Calculated properties

## PdSi6As2 (R-3m, No. 166)
DFT-r2SCAN results
volume: 20 Å^3/atom